DFT results

## H-terminated Si(100)-(2×1) (one H per dimer atom), recoil ejection of H from the surface, kick 50° from the outward normal at a random open azimuth to the H atom, which has 1 H-Si bond to the surface and is outermost, 1.18 nm² cell at 0 K, one trajectory after a recoil of 4.711 eV
r²SCAN molecular dynamics results
outward z-displacement of H at time 3.23 fs: 0.54 angstrom
outward z-displacement of H at time 8.68 fs: 1.01 angstrom
outward z-displacement of H at time 17.24 fs: 1.50 angstrom
outward z-displacement of H at time 28.52 fs: 2.01 angstrom
outward z-displacement of H at time 41.24 fs: 2.50 angstrom
outward z-displacement of H at time 55.23 fs: 3.00 angstrom